Calculated properties

Q: What does r2SCAN ΔSCF give for an O atom (neighbours Ga at 1.91 Å (which has 5 O), In at 2.07 Å (5 O), In at 2.15 Å (6 O)) in amorphous phase of In-Ga-Zn-O with 3:1:1 cation stoichiometry (sample 5, generated by quenching, no defect introduced) (remark: not checked against measurements; a learned potential made the glass)?
A: The oxygen 1s core-level binding energy minus its mean value in the film without defects is -0.29 eV.

Task: estimate the transition-state theory on r2SCAN+rVV10 result for the reaction Si2H6(g) → SiH3* + SiH3* (dissociative adsorption; SiH3 goes to the In atom and SiH3 to the P atom) at two bonded surface atoms (bare In and bare P) on clean InP(111)A-2×2 (1.80 nm² cell) (remark: this method missed its lab check on barriers).
Answer: decadic logarithm of the rate per available site in 1/s, from the gas phase over the barrier, at 1 Torr and 400 °C -5.8, decadic logarithm of the rate per available site in 1/s, from the gas phase over the barrier, at 1 Torr and 550 °C -4.4, decadic logarithm of the rate per available site in 1/s, from the gas phase over the barrier, at 1 Torr and 700 °C -3.4, log10 of the surface reaction rate constant in s⁻¹, starting from the adsorbed state, at 400 °C 1.9, log10 of the surface reaction rate constant in s⁻¹, starting from the adsorbed state, at 550 °C 3.7 and log10 of the surface reaction rate constant in s⁻¹, starting from the adsorbed state, at 700 °C 5.0

Task: estimate the PBEsol on r2SCAN geometries result for an extra Y atom in amorphous Ta3N5 (charge +3, mean over cells) (remark: not checked against measurements; a learned potential made the glass; a lower path may be missing).
Answer: effective migration barrier over 10 Å, measured from the lowest site 4.27 eV

Task: estimate the rev-vdW-DF2//r2SCAN+rVV10 result for the reaction In-O-H* + SiH3(NiPr2) → In-O-SiH3* + HNiPr2 (next cycle's ligand exchange; following O-H* + InMe3 → O-InMe2* + CH4 and then O-InMe2* + H2O → O-InMe(OH)* + CH4 and then O-InMe(OH)* + H2O → O-In(OH)2* + CH4; the grafted In is bonded to one O and one OH of the surface) on α-cristobalite SiO2(101) surface with 4.9 single silanol groups/nm² (lateral cell size 1.63 nm²) (remark: not checked against measurements; the starting surface has a lower form).
Answer: binding energy of the reactant to the surface (negative if bound) -0.51 eV

Task: estimate the HSE06 on r2SCAN+rVV10 geometries result for B3-type GaN with cation-site occupancies of 8.33% Sr and 8.33% Ge (stress-free, Ga40Sr4Ge4N48 SQS supercell, one configuration) (remark: not checked against measurements).
Answer: ΔE relative to wurtzite 7.2 meV per formula unit

Task: estimate the transition-state theory with Eckart tunneling on ωB97M-V//ωB97X-D3(BJ) result for the gas-phase insertion WH2Cp2 + SiHCl → WH(SiH2Cl)Cp2 (remark: this method missed its lab check on rates; overstated, as the saddle lies below the reactants; may be far slower at low pressure).
Answer: log10 k_HPL at 100 °C (k in cm³/molecule/s) -12.6, log10 k_HPL at 200 °C (k in cm³/molecule/s) -13.0, log10 k_HPL at 300 °C (k in cm³/molecule/s) -13.3 and log10 k_HPL at 400 °C (k in cm³/molecule/s) -13.4

Q: What does HSE06 ΔSCF on r2SCAN geometries give for an In atom (neighbours O at 2.03, 2.04, 2.06 and 2.11 Å; nearest metal In at 3.24 Å; 2.44 Å from the defect) at an O vacancy (charge +2; the missing O was bonded to 1 In and 2 Ga; nearest metals In at 2.4 Å, Ga at 2.9 Å, In at 3.3 Å, Ga at 3.4 Å and Ga at 3.5 Å) in amorphous In-Ga oxide (In:Ga = 1:1) (remark: not checked against measurements; a learned potential made the glass; includes a lasting rearrangement of the glass; without the cell's charged background, about 0.2 eV higher per unit of positive charge)?
A: The indium 3d core-level binding energy minus its mean value in the film without defects is 0.35 eV.

Q: What does DFT-HSE06 give for the Mo_i defect in 4H-CSi (P63mc) (4H polytype, charge +2, spin 1, about Cs symmetry, nucleus: C with 4 Si at 1.86 to 2.07 Å and 1 Mo at 2.13 Å, 2.13 Å from the atom with the most spin) (remark: the ground state is unsure)?
A: The A_iso(¹³C) is 2.17 MHz, the ¹³C anisotropic hyperfine parameter b (A∥ = a + 2b) is -3.74 MHz, the N↑ − N↓ in the atom's Voronoi cell is 0.177 electrons, the atomic s spin population ρ_s (PAW sphere) is 0.003 electrons and the site-projected net spin of p character (PAW sphere) is 0.084 electrons.

Task: estimate the r2SCAN on r2SCAN+rVV10 geometries result for the reaction Si-CH3 + HBr → Si-Br + CH4 of one molecule with one Si-CH3 bond in amorphous carbon-doped silicon oxide (SiCOH) with a methyl/Si molar ratio of unity (represented by Si22C22O33H66) (attack on Si bonded to 2 O and 2 C, cleaving one 1.85 Å bond to C that carries 3 H and 1 Si, at 111°, 111° and 112° to that bond, site chosen for low product energy) (remark: the same calculation in r2SCAN+rVV10 missed its lab check on reaction energies; the glass is a bond-switching model).
Answer: reaction energy ΔE (from the isolated molecule and bare glass, byproduct released as gas, negative if favorable) -1.17 eV

Task: estimate the r2SCAN on r2SCAN+rVV10 geometries result for an S atom (in F3S, which has no bond to the surface; bonded to 3 F) of reacted SF6 (split into F3S (with no bond to the surface), F (on In), F (on As) and F (on Ga)) on clean In0.5Ga0.5As(110) surface (coverage 0.69 × 10¹⁴ cm⁻²) (remark: the alloy is an ordered stand-in; other products may be lower).
Answer: ground-state q_Bader(S) 2.65 e

Q: What does DFT-HSE06 give for the C_O–Vac_O pair in monoclinic Ga2O3 (first O site 3-coordinate by Ga, mean 1.91 Å, second O site 4-coordinate by Ga, mean 2.01 Å, spin-only moments 1 μB (charge +1) and 0 μB (charge 0), charge 0 in a higher-lying local minimum) (remark: one charge is never the lowest (negative U); the host also self-traps holes; such energies were too low in their lab check)?
A: The vertical transition energy for radiative hole capture, initial charge state 0 is 2.22 eV.

Task: estimate the PBEsol ΔSCF on HSE06 geometries result for an O atom (bonded to 1 H at 0.97 Å and 3 Hf at 2.19 to 2.37 Å; bonded to the added H; 1.1 Å into the amorphous HfO2 from the SiO2/HfO2 interface nearest the channel's lower face) at interstitial H (charge +1; 1.2 Å into the amorphous HfO2 from the SiO2/HfO2 interface nearest the channel's lower face) in a stack of HfO2/SiO2 on Si(110) (remark: atoms' shifts narrowly missed their lab check; one small model of the interface; a final state kept from drawing electrons into an empty level; includes this model's interface dipole).
Answer: E_B(O 1s) − mean E_B(O 1s, interior of defect-free a-SiO2 on the upper channel face) 0.95 eV, initial-state (ground-state) contribution to the O 1s CLS vs. the mean line in defect-free amorphous SiO2 on the upper face of the channel 1.19 eV and O 1s shift, final-state (screening) part, relative to the mean line inside the defect-free amorphous SiO2 on the upper face of the channel -0.24 eV

Task: estimate the result of a mean-field microkinetic model on rev-vdW-DF2 (worse than guessing on published processes) for thermal MoSi2 ALD (Mo(CO)6 → Si2H6) on the Si-terminated (10-11) face of hexagonal-phase MoSi2 (doses: 10 Pa for 2 s then 100 Pa for 10 s, with 5 s purges) (remark: this model missed its lab check; the model has no sink for the precursor's carbon, so any that stays limits growth; no growth of MoSi2; that may be false, as this functional puts deposition too far uphill).
Answer: net Mo atom uptake per ALD cycle at 400 °C 0.00 atoms/nm² and net Si atom uptake per ALD cycle at 400 °C 0.00 atoms/nm²

Q: What does B3LYP-D4/C-PCM with no outer waters give for TeO2F(OH)²⁻ (aq) (sawhorse geometry, spin singlet)?
A: The O-H bond distance (most positive H) is 0.972 Å, the zero-point energy correction is 46.7 kJ/mol and the tellurium coordination number (CN) is 4.

Task: estimate the RPBE on rescaled r2SCAN geometries result for an isolated 0.99 nm thick (010) slab of Si2Zr (Cmcm) (slab of 6 atomic planes cleaved to leave Si 2.14 Å above the underlying Zr plane on each face, conduction along [100] at 300 K) (remark: not checked against measurements).
Answer: ballistic conductance normalised to width 11.5 G₀/nm, G_ballistic/A 0.893 ×10¹⁵ S/m², specific ballistic conductance (G/A) divided by its bulk value 2.62 and electrical conductivity normalized to the bulk value for the same constant relaxation time 1.66

Task: estimate the DFT-PBEsol result for Hf0.25Zr0.75O2:Si (6.25 cat%) in the monoclinic P21/c phase (stress-free, Zr23Hf7Si2O64 SQS supercell, one configuration).
Answer: ⟨ε^S⟩, static relative permittivity 19.1, smallest principal component of the clamped static dielectric tensor 16.4, intermediate principal static dielectric constant (strain-clamped) 19.4 and highest principal static k value at fixed strain 21.4